## GeScV$_{2}$ in Pmmm
r2SCAN results
net moment: 0.03 μB per atom

## N$_{4}$Ti$_{2}$Zr in Fd$\bar{3}$m
r2SCAN results
net moment: 0.00 μB per atom

## NiOs2O6 in R3
r2SCAN+U results
net moment: 0.22 μB per atom

## Hf3Ti2Co2Pd13 in P4/mmm
r2SCAN results
remark: the magnetic order is undecided
net moment: 0.00 μB per atom